Nb4N3 in I4/mmm, dissolved La, rich limits set by the pure elements or spontaneous vacancies, ignoring other compounds; PBEsol on r²SCAN geometries (remark: the same calculation in r2SCAN missed its lab check); activation energy for Nb-vacancy-mediated diffusion at equilibrium under Nb-rich conditions, referenced to the most stable site: 5.38 eV; activation energy for Nb-vacancy-mediated diffusion at equilibrium under N-rich conditions, referenced to the most stable site: 3.34 eV